First-principles data

1. monoclinic HfO$_2$ (P2$_1$/c), complex of a substitutional Lu impurity at the Hf site and Li in an interstitial position (Lu$_{\mathrm{Hf}}$–Li$_{\mathrm{i}}$), charge +1, spin 1/2, about C1 symmetry, nucleus: Lu with 7 O at 2.18 to 2.31 Å and 1 Li at 2.60 Å, part of the defect, 2.31 Å from the atom with the most spin: DD-PBE0 on HSE06 geometries (remark: the isotropic part lacks core polarization) isotropic ¹⁷⁵Lu hyperfine coupling a -27.8 MHz, axial ¹⁷⁵Lu hyperfine coupling b (A∥ = a + 2b) 0.52 MHz